Calculated properties

Within RPBE//r2SCAN+rVV10, the etch step (*NH)2(*O)SiF + HF(g) → (*NH)2SiF2 + *OH (HF breaking the Si-O back bond; NH in place of two of the site's O neighbours) on α-cristobalite SiO2(101) slab terminated by 4.9 single Si–OH groups per nm² of surface (lateral cell size: 1.63 nm²) (remark: not checked against measurements) is found to have a reactant adsorption energy (negative if bound) of -0.37 eV, a reaction energy from separated reactants to product of 0.15 eV and an E(product) − E(separated reactants) at the best site found of 0.10 eV.
The etch step (*Si)3SiH + H2O2(g) → (*Si)2SiH(OH) + *Si(OH) (H2O2 breaking the Si-Si back bond) on H-terminated Si(111) with one H per top-layer Si atom (in-plane supercell area: 1.15 nm2) was studied in HSE06-D3(BJ)//r2SCAN+rVV10 (remark: not checked against measurements), where its adsorption energy before reaction (negative if bound) equals -0.17 eV and its reaction energy from the separated reactants to the product equals -3.37 eV.
The ligand transfer F* + SiCl2(CH3)2 → Cl* + SiFCl(CH3)2, which hands Cl to a top Hf atom (originally bonded to 6 F) on HfF4(100) surface (in-plane supercell area: 1.52 nm2) was studied in rev-vdW-DF2//r2SCAN+rVV10 (remark: not checked against measurements), where its adsorption energy before reaction (negative if bound) equals -0.73 eV, its reaction energy at infinite separation of both reactants and products equals -0.17 eV, its final-state energy before desorption, relative to the separated reactants equals -0.66 eV and its desorption energy of the volatile product equals 0.49 eV.
Within HSE06-D3(BJ)//r2SCAN+rVV10, the reaction SiH3CH3(g) → SiH2CH3* + H* (dissociative adsorption; SiH2CH3 goes to the Ge atom and H to the Si atom) at the two atoms of one dimer (bare Si and bare Ge) on clean silicon (001) surface with a 2×1 reconstruction (2.36 nm² simulation cell) (remark: not checked against measurements) is found to have an adsorption energy before reaction (negative if bound) of -0.77 eV and a reaction energy relative to the separated reactants of -2.12 eV.